Computed values

formula; space group; case; functional; remark; calculated electronic band gap [eV]; observed
trigonal MoSeTe; P3m1; -; HSE06 hybrid DFT; -; 0.00; -
orthorhombic CdMg₂CaSe₄; Fmmm; -; DFT (PBEsol); doubtful: it relaxed to a cell whose proportions differ from the given one's by over 8%; 1.12; -
triclinic Rb₂GeBr₃Cl₂I; P1; Cm ordered phase, 40% dissimilar pairs; HSE06 hybrid DFT; -; 1.43; -
tetragonal Al₅Cu₃NiRh; P4mm; -2% equibiaxial strain in (100); HSE06 hybrid DFT; -; 0.00; -
orthorhombic Nb₂HfP; Cmcm; +4.5% (001) biaxial strain, out-of-plane dimension fixed; HLE17; -; 0.00; -
Sr2Cu3O5; Cmmm; -1% biaxial strain in the (010) plane; BLYP; -; 0.00; -
rhombohedral In₃MgCa₃Sr; R3m; R3m ordered phase, 50% dissimilar pairs; HSE06 hybrid DFT; -; 0.00; -
cubic tin disulfide (SnS₂); Fd3̄m; shear strain of +2.4% between the [001] and [110] directions; HSE06 hybrid DFT; -; 2.09; unstrained SnS2 (hexagonal, P-3m1): band gap 2.3 eV
orthorhombic BeAsP; Pna2₁; -; DD-RSH-CAM; -; 2.04; -
La6Co2Pd; P-31m; P-31m order with 67% unlike pairs; r2SCAN meta-GGA; -; 0.00; -
hexagonal CdCoSc₃; P6₃/mmc; -; HSE06 hybrid DFT; -; 0.00; -
triclinic C₈H₁₂Cl₄N₄O₂V₂; P1̄; 1 GPa; HSE06+D3; -; 4.09; -
monoclinic GaYSc₆N₈; C2; -; r2SCAN meta-GGA; -; 0.73; -
monoclinic Sn₃CdMg₂O₆; Cm; shear strain of +2.25% between the [100] and [010] directions; rev-vdW-DF2; -; 1.39; -
trigonal WTeO₆; P3̄; -; HSE06 hybrid DFT; -; 2.98; -
tetragonal Pb₃MgS₂SeTe; I4mm; +0.8% [110] uniaxial strain; HSE06 hybrid DFT; -; 1.20; -
ferroelectric lithium niobate; R3c; shear strain of +4.5% between the [0001] and [112̄0] directions; HSE06 hybrid DFT; -; 5.02; unstrained LiNbO3 (R3c): band gap 4.0 eV (approximate value)
trigonal CuRuF₆; P3̄1c; -; DFT (PBEsol); -; 0.00; -
CsNa2SbSe4; I-42m; +1.6% uniaxial strain along [100], other dimensions held; DD-r2SCANH; -; 3.46; -
monoclinic Ni₅Te₈; C2/m; -; HSE06 hybrid DFT; -; 0.00; -
SiHBr3; P63; at 2 GPa; GLLB-SC; -; 7.22; -
C17H10FN3O2; P-1; at 3 GPa; HSE06+D3(BJ); doubtful: the cell isn't fully relaxed; 3.06; -
triclinic AlInAg₂S₂TeSe; P1; -; TPSSh; -; 1.53; -
tetragonal ScKSe₂; P4/mbm; -; DD-r2SCANH; -; 1.93; -